DFT results

Task: estimate the PBEsol result for La2WMoC3 in Cm, monoclinic.
Answer: lowest ω_opt(Γ) (< 0 if imaginary) 107.5 cm-1

Task: estimate the mBEEF result for RbCaVCl6 in P312, trigonal (remark: doubtful: it includes the strain energy of another functional's geometry).
Answer: heat of formation -2.12 eV atom⁻¹

Q: What does PBEsol give for CaGe3 in I4/mmm?
A: The average volume per atom is 20.1 A^3/atom.

Q: What does optB88-vdW give for a freestanding sheet of ordered ReS0.5Se1.5 in P-1, triclinic (1L)?
A: The E_vac − E_CBM is 4.11 eV.

Task: estimate the WC result for InAs(001) surface in P42/mnm, tetragonal (6.5 Å thick layer).
Answer: E_vac − E_CBM 4.72 eV
In experiments on InAs (phase not stated), the electron affinity is 4.9 eV (vacuum-cleaved surface).

Task: estimate the HSE12 result for a neutral Si-on-Te antisite in Sc5Si2Te in Fmmm (32-atom cell).
Answer: DOS within ~0.4 eV of EF 0.784 states/eV per atom

Task: estimate the PBEsol result for ordered In0.25Ga0.75P0.5Sb0.5 in C2, monoclinic.
Answer: bulk modulus B0 63 GPa

Task: estimate the r2SCAN result for Sb(Sn) (10-fold site) in Au7In6Sn2 in R3, rhombohedral (on 1 of 4 sublattice sites) (remark: doubtful).
Answer: substitutional energy -0.12 eV

Q: What does r2SCAN give for Hf(Sc) in MgScCrS4 in Imma, orthorhombic (on 1 of 4 sublattice sites)?
A: The a is 7.387 Å, the unit cell dimension b is 7.430 Å, the cell parameter along the c axis is 10.38 Å, the average distance from the impurity site to the 6 nearest atoms is 2.542 Å and the relative change in volume per atom is 0.567 %.

Q: What does HSE06 give for HgBi2(10-10) surface in P-3m1, trigonal (15.6 Å thick layer) (remark: doubtful: it includes the strain energy of another functional's geometry)?
A: The γ_surf is 0.46 J/m².

Q: What does r2SCAN give for Nb2Au(100) surface in P4/nmm, tetragonal (10.1 Å thick layer)?
A: The computed band gap is 0.00 eV.

Task: estimate the SOGGA result for SrNiO3(10-10) surface in P63mc, hexagonal (9.3 Å thick layer).
Answer: E_vac − E_CBM 2.84 eV

Q: What does r2SCAN give for HgTl2PbBr4 in C2/m?
A: The heat of formation is -0.97 eV atom⁻¹.

Q: What does BEEF-vdW give for the (110) surface of WPt2Ni2 in C2/m (9.5 Å film) (remark: doubtful: it includes the strain energy of another functional's geometry)?
A: The γ_surf is 2.50 J/m².

Q: What does PBEsol give for AgCu2 in P3112, trigonal (remark: without LO-TO splitting)?
A: The highest Γ-point phonon frequency is 213 cm-1.

Task: estimate the BEEF-vdW result for Ta5Pd(010) surface in Cmmm, orthorhombic (13.5 Å thick layer).
Answer: DOS within ~0.2 eV of EF 1.115 states/eV per atom

Task: estimate the HSE06 result for neutral V(In) (11-fold site) in MgNiIn5 in P4/mmm, tetragonal (28-site supercell).
Answer: DOS within ~0.4 eV of EF 0.369 states/eV per atom

Q: What does r2SCAN give for neutral Ca(Zn) in Ca2Pt4ZnSi3 in P-4m2, tetragonal (40-site supercell)?
A: The average displacement of first-nearest-neighbor atoms away from the defect site is 0.158 Å and the maximum atomic displacement in the host lattice is 0.163 Å.

Task: estimate the r2SCAN+D3(BJ) result for Ga(Be) in CsBeCuS2 in Cmme, orthorhombic (on 1 of 8 sublattice sites) (remark: doubtful: it includes the strain energy of another functional's geometry).
Answer: substitutional energy 2.23 eV

Task: estimate the r2SCANh result for Ca2LaYAg2Te6 in C2/m, monoclinic.
Answer: computed band gap 1.68 eV

Task: estimate the r2SCAN result for the (110) surface of Zr3Ti2Zn in P4/mmm (8.6 Å film).
Answer: ⟨dNN⟩ 2.852 Å, height difference between the highest and lowest nuclei in the film 6.619 Å and minimum atomic pair distance r_min 2.827 Å

Task: estimate the MS1 result for Hf2AgZn2 in P4/mbm, tetragonal (remark: doubtful: it includes the strain energy of another functional's geometry).
Answer: heat of formation -0.20 eV atom⁻¹

Q: What does r2SCAN give for Y(La) in LaCu4In in F-43m, cubic (with 25% yttrium)?
A: The a is 7.319 Å, the average distance from the impurity site to the 16 nearest atoms is 3.020 Å and the relative change in volume per atom is -1.755 %.

Task: estimate the HSE06 result for Zr(Ti) in Ba2TiFeO6 in Fm-3m, cubic (on 1 of 4 sublattice sites) (remark: doubtful: it includes the strain energy of another functional's geometry).
Answer: substitutional energy -1.28 eV

Q: What does r2SCAN give for the (11-20) surface of BaSr2Ca4 in P3m1 (4.0 Å film)?
A: The ⟨dNN⟩ is 4.026 Å, the height difference between the highest and lowest nuclei in the film is 2.869 Å and the minimum atomic pair distance r_min is 3.935 Å.

Q: What does PBEsol give for As(S) (site 3 of 4) in RbNbS3 in Cm, monoclinic (on 1 of 18 sublattice sites)?
A: The substitutional energy is 1.80 eV.

Q: What does MACE-MPA-0 (machine-learned potential) give for neutral V(Hf) in HfZrC in P3m1, trigonal (relative to the pure elements, supercell of 27 atoms)?
A: The formation enthalpy is 4.24 eV.

Q: What does PBEsol give for ordered ZnS0.4Se0.2Te0.4(11-20) surface in R3m, rhombohedral (4.0 Å thick layer)?
A: The E_vac − E_CBM is 3.01 eV.

Q: What does PBEsol give for the (100) surface of V8Mo in I4/mmm (13.4 Å film)?
A: The DOS within ~0.2 eV of EF is 1.257 states/eV per atom.

Q: What does r2SCAN give for Mg3CuAl3Ge2 in P31m, trigonal?
A: The a is 6.671 Å and the cell parameter along the c axis is 4.023 Å.

Task: estimate the r2SCAN result for ZrIr2Zn in Fm-3m, cubic.
Answer: DOS within ~0.4 eV of EF 0.182 states/eV per atom

Q: What does HSE06 give for the (0001) surface of Ti2V4W3 in P-3m1 (8.0 Å film)?
A: The DOS within ~0.2 eV of EF is 0.742 states/eV per atom.